Calculated properties

r²SCAN+SOC run on PdNi3GeSi3 (Pm) finished: density of states within about 0.4 eV of the Fermi level = 0.294 states/eV per atom